Calculated properties

Crystal & System & Functional & Remark & Result \\
\hline
elementary step CFO* + * → CO* + F* on Ru(0001) & - & rev-vdW-DF2 & this method missed its lab check & activation barrier relative to the adsorbed reactant 0.30 eV \\
elementary step CO2* → CO* + O* at the Co/Si-terminated (110) surface of CoSi2 & - & rev-vdW-DF2 & this method missed its lab check & activation barrier relative to the adsorbed reactant 0.39 eV; apparent activation energy relative to the gas-phase reactant -0.29 eV \\
reaction Ru(acac)* → Ru(CH3C(O)CC(CH3)O)* + H* on Ru/Si-terminated CsCl-type RuSi(110) & acac: acetylacetonate & rev-vdW-DF2 & this method missed its lab check; the barrier may be too low, as DFT didn't follow the whole path & activation barrier relative to the adsorbed reactant 0.99 eV \\
Si(CH3)(CHCH2)* → SiCH3* + CH2CH* on Al-terminated θ-CuAl2(001) & - & optB88-vdW//rev-vdW-DF2 & the same calculation in rev-vdW-DF2 missed its lab check & activation barrier relative to the adsorbed reactant 1.01 eV \\
splitting of adsorbed OH into hydrogen and oxygen adatoms on the aluminum-terminated (110) face of gamma-phase TiAl & - & r2SCAN+rVV10//rev-vdW-DF2 & the same calculation in rev-vdW-DF2 missed its lab check; the slab's lower magnetic state isn't used & activation barrier relative to the adsorbed reactant 0.57 eV \\
N(CH3)2 group transfer from adsorbed Al(N(CH3)2)Cl2 to the Al-terminated Al3Ta(110) surface leaving adsorbed AlCl2 & - & rev-vdW-DF2 & this method missed its lab check & activation barrier relative to the adsorbed reactant 1.14 eV; apparent activation energy relative to the gas-phase reactant -1.60 eV \\
surface decomposition of CH2NH* to CHNH* + H* on the Si termination of tetragonal-phase WSi2(112) & - & RPBE//rev-vdW-DF2 & - & activation barrier relative to the adsorbed reactant 1.16 eV; apparent activation energy relative to the gas-phase reactant -0.04 eV \\
elementary step NH2* + * → NH* + H* on Mo(110) & - & optB88-vdW//rev-vdW-DF2 & the same calculation in rev-vdW-DF2 missed its lab check & activation barrier relative to the adsorbed reactant 0.59 eV \\
the reaction Al(CH3CH(CH2)CH3)2* → Al(CH3CH(CH2)CH3)* + CH3CH(CH2)CH3* on Al/Co-terminated CoAl(110) & - & rev-vdW-DF2 & this method missed its lab check & activation barrier relative to the adsorbed reactant 0.22 eV \\
SiI* → I* + Si* on the Si-terminated (110) surface of Mo3Si & - & optB88-vdW//rev-vdW-DF2 & the same calculation in rev-vdW-DF2 missed its lab check; the saddle has no imaginary mode on a rigid slab; the saddle is mainly another motion than the bond's breaking & activation barrier relative to the adsorbed reactant 0.23 eV \\
reaction CH3NCH* → CH3N* + CH* on Si/Ti-terminated C54-TiSi2(131) (axes a < b < c) & - & r2SCAN+rVV10//rev-vdW-DF2 & the same calculation in rev-vdW-DF2 missed its lab check; the surface itself rearranges & activation barrier relative to the adsorbed reactant 1.18 eV \\
formation of adsorbed Cp and SiH from adsorbed cyclo[CH(SiH)CHCHCHCH] on silicon-terminated hexagonal MoSi2(10-11) & - & optB88-vdW//rev-vdW-DF2 & the same calculation in rev-vdW-DF2 missed its lab check & activation barrier relative to the adsorbed reactant 0.83 eV \\